Computed values

Compound & Space group & Functional & Remark & Result \\
\hline
Cs4Rb2ZnCoO5 & Cm & r2SCAN+U shifted to the HSE06 gap & - & theoretical absorption edge offset above E$_{g}$ 0.33 eV; photon energy hν at the 10 per micron onset of direct absorption 3.96 eV; coefficient of direct absorption for 589 nm light 0.00 per μm; ideal PCE at 0.5 μm absorber thickness (direct transitions only) 4.4 % \\
K$_{2}$ReOBr$_{5}$ & I4mm & r2SCAN+rVV10 shifted to the HSE06 gap & - & theoretical absorption edge offset above E$_{g}$ 0.42 eV; photon energy hν at the 10 per micron onset of direct absorption 3.32 eV; coefficient of direct absorption for 589 nm light 0.00 per μm; ideal PCE at 0.5 μm absorber thickness (direct transitions only) 6.7 % \\
K2CeAg2Se4 & C2/m & r2SCAN+rVV10 shifted to the HSE06 gap & - & theoretical absorption edge offset above E$_{g}$ 0.32 eV; photon energy hν at the 10 per micron onset of direct absorption 2.01 eV; coefficient of direct absorption for 589 nm light 14 per μm; ideal PCE at 0.5 μm absorber thickness (direct transitions only) 20.4 % \\
PbMn$_{2}$SnO$_{8}$ & Cmmm & r2SCAN+U shifted to the HSE06 gap & - & theoretical absorption edge offset above E$_{g}$ 0.72 eV; photon energy hν at the 10 per micron onset of direct absorption 3.10 eV; coefficient of direct absorption for 589 nm light 0.089 per μm; ideal PCE at 0.5 μm absorber thickness (direct transitions only) 9.9 % \\
CePm$_{2}$PN$_{5}$ & I4/mcm & r2SCAN shifted to the HSE06 gap & 4f levels left out & theoretical absorption edge offset above E$_{g}$ 0.13 eV; photon energy hν at the 10 per micron onset of direct absorption 1.38 eV; coefficient of direct absorption for 589 nm light 40 per μm; ideal PCE at 0.5 μm absorber thickness (direct transitions only) 28.1 % \\
Ba$_{2}$ZnSbP & P2$_{1}$/m & r2SCAN+rVV10 shifted to the HSE06 gap & - & theoretical absorption edge offset above E$_{g}$ 0.46 eV; photon energy hν at the 10 per micron onset of direct absorption 1.77 eV; coefficient of direct absorption for 589 nm light 23 per μm; ideal PCE at 0.5 μm absorber thickness (direct transitions only) 20.2 % \\
Ba3P14 & P21/c & r2SCAN shifted to the HSE06 gap & - & theoretical absorption edge offset above E$_{g}$ 0.12 eV; photon energy hν at the 10 per micron onset of direct absorption 2.76 eV; coefficient of direct absorption for 589 nm light 0.00 per μm; ideal PCE at 0.5 μm absorber thickness (direct transitions only) 10.4 % \\
Tb$_{4}$OsCl$_{4}$ & C2/c & r2SCAN+rVV10 shifted to the HSE06 gap & 4f levels left out & theoretical absorption edge offset above E$_{g}$ 0.28 eV; photon energy hν at the 10 per micron onset of direct absorption 1.86 eV; coefficient of direct absorption for 589 nm light 15 per μm; ideal PCE at 0.5 μm absorber thickness (direct transitions only) 26.3 % \\
Ba$_{5}$V$_{5}$O$_{14}$ & C2 & r2SCAN+U shifted to the HSE06 gap & - & theoretical absorption edge offset above E$_{g}$ 0.02 eV; photon energy hν at the 10 per micron onset of direct absorption 2.07 eV; coefficient of direct absorption for 589 nm light 19 per μm; ideal PCE at 0.5 μm absorber thickness (direct transitions only) 23.0 % \\
La2ZnRhO6 & P21/c & r2SCAN shifted to the HSE06 gap & - & theoretical absorption edge offset above E$_{g}$ 0.10 eV; photon energy hν at the 10 per micron onset of direct absorption 1.60 eV; ideal PCE at 0.5 μm absorber thickness (direct transitions only) 24.0 % \\
PSeCl & C2/m & r2SCAN+rVV10 shifted to the HSE06 gap & - & theoretical absorption edge offset above E$_{g}$ 0.35 eV; photon energy hν at the 10 per micron onset of direct absorption 3.63 eV; coefficient of direct absorption for 589 nm light 0.00 per μm; ideal PCE at 0.5 μm absorber thickness (direct transitions only) 5.1 % \\
RbZnPuSe$_{3}$ & Cmcm & r2SCAN+rVV10 shifted to the HSE06 gap & - & theoretical absorption edge offset above E$_{g}$ 0.58 eV; photon energy hν at the 10 per micron onset of direct absorption 2.76 eV; coefficient of direct absorption for 589 nm light 0.00 per μm; ideal PCE at 0.5 μm absorber thickness (direct transitions only) 9.7 % \\
Dy2 Er1 Li3 Se6 & C2/m & r2SCAN shifted to the HSE06 gap & 4f levels left out & theoretical absorption edge offset above E$_{g}$ 1.17 eV; photon energy hν at the 10 per micron onset of direct absorption 3.59 eV; coefficient of direct absorption for 589 nm light 0.00 per μm; ideal PCE at 0.5 μm absorber thickness (direct transitions only) 0.7 % \\
Ba2BiUS6 & C2/m & r2SCAN+rVV10 shifted to the HSE06 gap & - & theoretical absorption edge offset above E$_{g}$ 0.39 eV; photon energy hν at the 10 per micron onset of direct absorption 2.78 eV; coefficient of direct absorption for 589 nm light 0.00 per μm; ideal PCE at 0.5 μm absorber thickness (direct transitions only) 9.8 % \\
MnPtCl$_{6}$ & C2 & r2SCAN+U+rVV10 shifted to the HSE06 gap & - & theoretical absorption edge offset above E$_{g}$ 0.32 eV; photon energy hν at the 10 per micron onset of direct absorption 3.06 eV; coefficient of direct absorption for 589 nm light 0.00 per μm; ideal PCE at 0.5 μm absorber thickness (direct transitions only) 5.3 % \\
PtSe & P4$_{2}$/m & r2SCAN shifted to the HSE06 gap & - & theoretical absorption edge offset above E$_{g}$ 0.58 eV; photon energy hν at the 10 per micron onset of direct absorption 1.85 eV; coefficient of direct absorption for 589 nm light 25 per μm; ideal PCE at 0.5 μm absorber thickness (direct transitions only) 19.6 % \\
Ba3SrPo4 & Cmmm & r2SCAN+rVV10 shifted to the HSE06 gap & - & theoretical absorption edge offset above E$_{g}$ 0.48 eV; photon energy hν at the 10 per micron onset of direct absorption 2.77 eV; coefficient of direct absorption for 589 nm light 0.020 per μm; ideal PCE at 0.5 μm absorber thickness (direct transitions only) 10.0 % \\
Cs2TlSb & Imm2 & r2SCAN+rVV10 shifted to the HSE06 gap & - & theoretical absorption edge offset above E$_{g}$ 0.46 eV; photon energy hν at the 10 per micron onset of direct absorption 1.39 eV; coefficient of direct absorption for 589 nm light 25 per μm; ideal PCE at 0.5 μm absorber thickness (direct transitions only) 8.4 % \\
MgTiV(PO$_{4}$)$_{3}$ & Cc & r2SCAN+U shifted to the HSE06 gap & - & theoretical absorption edge offset above E$_{g}$ 0.10 eV; photon energy hν at the 10 per micron onset of direct absorption 3.00 eV; coefficient of direct absorption for 589 nm light 0.00 per μm; ideal PCE at 0.5 μm absorber thickness (direct transitions only) 6.9 % \\
Cs$_{5}$RbBi$_{2}$ & P-6m2 & r2SCAN+rVV10 shifted to the HSE06 gap & - & theoretical absorption edge offset above E$_{g}$ 0.36 eV; photon energy hν at the 10 per micron onset of direct absorption 1.32 eV; coefficient of direct absorption for 589 nm light 26 per μm; ideal PCE at 0.5 μm absorber thickness (direct transitions only) 4.2 % \\
RaPbSn & P3m1 & r2SCAN shifted to the HSE06 gap & - & theoretical absorption edge offset above E$_{g}$ 0.10 eV; photon energy hν at the 10 per micron onset of direct absorption 0.28 eV; coefficient of direct absorption for 589 nm light 53 per μm; ideal PCE at 0.5 μm absorber thickness (direct transitions only) 0.2 % \\
RbPdHCl$_{6}$ & P-1 & r2SCAN+rVV10 shifted to the HSE06 gap & - & theoretical absorption edge offset above E$_{g}$ 0.30 eV; photon energy hν at the 10 per micron onset of direct absorption 2.54 eV; coefficient of direct absorption for 589 nm light 0.00 per μm; ideal PCE at 0.5 μm absorber thickness (direct transitions only) 13.1 % \\
Cs$_{2}$LiPdF$_{6}$ & C2/m & r2SCAN shifted to the HSE06 gap & - & theoretical absorption edge offset above E$_{g}$ 0.09 eV; photon energy hν at the 10 per micron onset of direct absorption 5.83 eV; coefficient of direct absorption for 589 nm light 0.00 per μm; ideal PCE at 0.5 μm absorber thickness (direct transitions only) 1.7 % \\
Cs$_{2}$Cd$_{2}$Po$_{2}$S & C2/m & r2SCAN+rVV10 shifted to the HSE06 gap & - & theoretical absorption edge offset above E$_{g}$ 0.09 eV; photon energy hν at the 10 per micron onset of direct absorption 2.43 eV; coefficient of direct absorption for 589 nm light 3.4 per μm; ideal PCE at 0.5 μm absorber thickness (direct transitions only) 23.9 % \\
C$_{24}$H$_{24}$N$_{6}$O$_{8}$S$_{2}$Zn & P-1 & r2SCAN+rVV10 shifted to the HSE06 gap & - & theoretical absorption edge offset above E$_{g}$ 0.10 eV; photon energy hν at the 10 per micron onset of direct absorption 2.91 eV; coefficient of direct absorption for 589 nm light 0.00 per μm; ideal PCE at 0.5 μm absorber thickness (direct transitions only) 6.2 % \\
Cs2Re2S5 & R-3c & r2SCAN+rVV10 shifted to the HSE06 gap & - & theoretical absorption edge offset above E$_{g}$ 0.11 eV; photon energy hν at the 10 per micron onset of direct absorption 2.58 eV; coefficient of direct absorption for 589 nm light 0.88 per μm; ideal PCE at 0.5 μm absorber thickness (direct transitions only) 19.4 % \\
TlNiAu2O6 & C2/c & r2SCAN+U shifted to the HSE06 gap & - & theoretical absorption edge offset above E$_{g}$ 0.26 eV; photon energy hν at the 10 per micron onset of direct absorption 1.91 eV; coefficient of direct absorption for 589 nm light 11 per μm; ideal PCE at 0.5 μm absorber thickness (direct transitions only) 21.4 % \\
BaV$_{10}$O$_{15}$ & Cmce & r2SCAN+U shifted to the HSE06 gap & - & theoretical absorption edge offset above E$_{g}$ 0.02 eV; photon energy hν at the 10 per micron onset of direct absorption 2.04 eV; coefficient of direct absorption for 589 nm light 18 per μm; ideal PCE at 0.5 μm absorber thickness (direct transitions only) 25.2 % \\
Zn$_{3}$AsP & P2$_{1}$/m & r2SCAN shifted to the HSE06 gap & - & theoretical absorption edge offset above E$_{g}$ 0.08 eV; photon energy hν at the 10 per micron onset of direct absorption 1.81 eV; coefficient of direct absorption for 589 nm light 19 per μm; ideal PCE at 0.5 μm absorber thickness (direct transitions only) 7.8 % \\
Ba$_{3}$SiAs$_{4}$ & Pnma & r2SCAN+rVV10 shifted to the HSE06 gap & - & theoretical absorption edge offset above E$_{g}$ 0.10 eV; photon energy hν at the 10 per micron onset of direct absorption 1.82 eV; coefficient of direct absorption for 589 nm light 38 per μm; ideal PCE at 0.5 μm absorber thickness (direct transitions only) 26.1 % \\
RbBiSeS & R3m & r2SCAN+rVV10 shifted to the HSE06 gap & - & theoretical absorption edge offset above E$_{g}$ 0.56 eV; photon energy hν at the 10 per micron onset of direct absorption 2.67 eV; coefficient of direct absorption for 589 nm light 0.00 per μm; ideal PCE at 0.5 μm absorber thickness (direct transitions only) 10.6 % \\
Br1 I3 Pd1 Rb2 & Amm2 & r2SCAN+rVV10 shifted to the HSE06 gap & - & theoretical absorption edge offset above E$_{g}$ 0.95 eV; photon energy hν at the 10 per micron onset of direct absorption 2.96 eV; coefficient of direct absorption for 589 nm light 0.00 per μm; ideal PCE at 0.5 μm absorber thickness (direct transitions only) 5.5 % \\